Simulation summary

Q: What does r2SCAN molecular dynamics give for the recoil ejection of HCl from the surface of initially bare amorphous HfO2, then modified (added HCl: 10.0 per nm²) (kick along the outward normal to the group HCl as a whole, which has no covalent bonds to the surface and whose Cl lies 1.31 Å below the highest atom, 1.19 nm² cell at 0 K) (remark: not checked against measurements; may be off, as the trajectory didn't conserve energy well; a learned potential made the glass)?
A: The estimated outward kinetic energy E_k retained by HCl after ejection by a recoil of 0.4014 eV is 0.01 eV.